When an O vacancy with added NH near the interface of SiO2 on the polar faces of 4H-SiC (model 3) (depth 0.8 Å in a-SiO₂ from interface 1, on Si-face 4H-SiC (0001)) is calculated with r2SCAN (remark: one site in one model; one charge is only metastable; the passivant doesn't stay bonded at the defect; the same calculation in HSE06 missed its lab check), the transition level above valence band of 4H-SiC (0/-2) is 2.97 eV.